crystal; symmetry; case; theory; remark; result
the reaction N(CH3)2* + H2O* → HN(CH3)2* + OH* on Mo(321); -; -; optB88-vdW//rev-vdW-DF2; not checked against measurements; ΔE_r (each adsorbed species calculated separately) -0.55 eV
wurtzite GaN; P63mc; Ga on N's site, net spin 1 μB at charge +3 and 2 μB at charge +2, in a metastable form at charge +2; HSE; "one charge is never the lowest (negative U); such energies were too low in their lab check"; "vertical emission energy for recombination of a conduction band electron with the defect in charge state +3 0.74 eV; vertical absorption energy for exciting an electron from the defect at charge +2 to the conduction band 3.00 eV; vertical emission energy for radiative capture of a hole by the defect in charge state +2 0.21 eV; vertical absorption energy for exciting a valence band electron to the defect at charge +3 2.48 eV"
clean (100) surface of TiN; -; "reaction [C5H7O2]* + MoOCl4 → Cl* + [C5H7O2]MoOCl3* at a full inhibitor layer of acetylacetone (enol) (bound by Hacac → C5H7O2* + ½ H2; 3.4 per nm²), A = 1.78 nm² per cell"; rev-vdW-DF2//r2SCAN+rVV10; "not checked against measurements; the top may be a constrained point on the way into the layer"; transition-state energy relative to the separated reactants 0.18 eV
an isolated pair of neutral N and Pt atoms; -; lowest electronic state found, spin-unrestricted; scalar-relativistic r2SCAN; -; "2M_S at R = 0.2 Å 1; 2M_S at R = 0.25 Å 1; 2M_S at R = 0.3 Å 1; 2M_S at R = 0.35 Å 1; 2M_S at R = 0.4 Å 3; 2M_S at R = 0.45 Å 3"
a-InGaZnO4 obtained at a quenching rate of 270 K ps⁻¹; -; "metal with a share of the trapped electrons at an O vacancy holding one H (charge -1; with two electrons trapped on metals)"; LAK on r2SCAN geometries; "such values missed their lab check, which had only other elements; a learned potential made the glass; most sites may ionize in a larger cell; some sites aren't minima in HSE06; most sites include a lasting rearrangement of the glass; most sites are probably less stable than at charge +1"; average magnitude of C_Q = e²qQ/h for ¹¹⁵In over the 6 sites with In–O coordination number 5 264 MHz
uncovered (110) face of tungsten; -; "N atom (in C6H17N3Si; bonded to 2 C and Si) of reacted SiH(NMe2)3 (split into C6H18N3Si (on W) and H (on W)), surface coverage 0.88 nm⁻²"; r2SCAN+rVV10; other products may be lower; "bond distance R(N–C) 1.45 Å; bond distance R(N–Si) 1.73 Å; vertical position with respect to the top non-H surface atom prior to adsorption 3.7 Å"
adsorbate-free Si(001)-(2×1); -; reaction AsH3(g) → AsH2* + H* (dissociative adsorption) at neighbouring atoms of two dimers in one row (bare Si and bare Si), A = 2.36 nm² per surface cell; RPBE//r2SCAN+rVV10; not checked against measurements; ΔE_ads before reaction (negative if bound) -0.43 eV
clean (0001) facet of Ru; -; "(cyclopentadienyl)tris(dimethylamido)hafnium adsorbed on a full inhibitor layer of N,N-dimethylaniline (bound by PhNMe2 → C8H10N* + ½ H2; 1.9 per nm²), less one molecule per cell,, A = 1.57 nm² per cell"; transition-state theory on r2SCAN+rVV10; "not checked against measurements; with estimated vibrations"; "Arrhenius activation energy for molecular desorption (250 °C) 1.30 eV; log₁₀ of the Arrhenius prefactor for desorption of the intact molecule, in s⁻¹, at 250 °C 19.1; common logarithm of k_des in s⁻¹ for the molecularly adsorbed species leaving intact at 150 °C 3.6; common logarithm of k_des in s⁻¹ for the molecularly adsorbed species leaving intact at 250 °C 6.6; common logarithm of k_des in s⁻¹ for the molecularly adsorbed species leaving intact at 350 °C 8.6"
aqueous cleavage of the Si-Cl bond of Si(SiH3)3-Cl (a cluster model of silicon after a halogen's etch) by water (helped by NH4⁺); -; explicit solvation by 3 extra waters, 1 molar etchant, direct channel, not via an adduct; LC-ωPBE-D3(BJ)/SMD//B3LYP-D4; this method missed its lab check; "relative Gibbs energy of the pre-reactive complex (25 °C, separated reactants as zero) 28.1 kJ/mol; ΔG_TS vs. isolated reactants (Si–O formation + Si–Cl scission + H transfer, T = 25 °C) 46.3 kJ/mol; ΔG of the product complex vs. separated reactants (25 °C) 18.1 kJ/mol"
gas-phase dissociation GaCl(NEtMe) → Ga(NEtMe) + Cl; -; -; B2GP-PLYP-D3(BJ)//ωB97X-D3(BJ); not checked against measurements; BDE at 0 K 2.46 eV
freestanding (001)-oriented HfO2 thin film 2 cation layers thick, cut from the ferroelectric orthorhombic Pca2_1 phase; -; polar along c, 1 F⁻_ads (positive face) and 1 F_O (negative face) per 26 Å² surface cell, polarity labels refer to the as-cut slab; HSE06 on r2SCAN+rVV10 geometries; "not checked against measurements; the film left that phase as it relaxed, and what it became depends on the search; the k-mesh can miss a band edge"; "ionisation energy of the positively polarised face 9.76 eV; IP (P⁻ surface) 8.71 eV; χ (P⁺ surface) 4.16 eV; E_vac − E_CBM at the negative polar face 3.11 eV; computed band gap E_g (counting any surface states) 5.59 eV"
dissociative electron attachment to gas-phase PdF4 yielding PdF3⁻ + F; -; -; r2SCAN-D4//ωB97X-D3(BJ); not checked against measurements; 0 K thermochemical limit for the reaction -1.91 eV
Pd2Si; P-62m, No. 189; V_Pd–O complex, lowest in energy of the symmetry-distinct Pd sites, O–Si coordination number 2; r²SCAN; -; "nearest O–Si separation 1.71 Å; off-centre distance of oxygen from the closest ideal palladium site (vacated) 1.20 Å"
bare α-Al2O3(0001); -; "Si atom (in C2H7OSi; bonded to O and 2 C, and to O of the surface) of reacted SiMe3(OH) (split into C2H7OSi (on Al and O) and CH3 (on Al)), coverage 0.73 per nm²"; r2SCAN ΔSCF on r2SCAN+rVV10 geometries; "not checked against measurements; other products may be lower"; "core-level Si 2p3/2 binding-energy shift (relative to Si bonded to O and 3 C in gaseous SiMe3(OH)) 0.90 eV; initial-state part of the Si 2p3/2 shift (relative to Si bonded to O and 3 C in gaseous SiMe3(OH)) 1.84 eV; final-state (screening) part of the Si 2p3/2 shift (relative to Si bonded to O and 3 C in gaseous SiMe3(OH)) -0.94 eV"
orthorhombic Hf0.5Zr0.5O2(100) film on an amorphous SiO2 substrate; -; "O atom (bonded to 2 Si at 1.62 Å with an angle of 160°; 4.9 Å from the defect's centre; 5.3 Å into the amorphous SiO2 from the interface) at an O vacancy (charge 0; 3.3 Å into the amorphous SiO2 from the interface) in a stack"; HSE06 ΔSCF; "atoms' shifts narrowly missed their lab check; one small model of the interface; the alloy is an ordered stand-in; includes this model's interface dipole"; core-level O 1s binding-energy shift (relative to the mean line inside the orthorhombic Hf0.5Zr0.5O2 without the defect) 1.98 eV
adsorbate-free (111) surface of CoSi2 with Si/Co/Si as its top three atomic layers; -; C atom (bonded to H, O and 2 C) of intact adsorbed AlMe2(OiPr), surface coverage 0.91 nm⁻²; PBEsol ΔSCF on r2SCAN+rVV10 geometries; "not checked against measurements; at best metastable, as a reacted form is lower"; core-level C 1s binding-energy shift (relative to C bonded to H, O and 2 C in gaseous AlMe2(OiPr), after adding the adsorbate-free surface's work function) -0.60 eV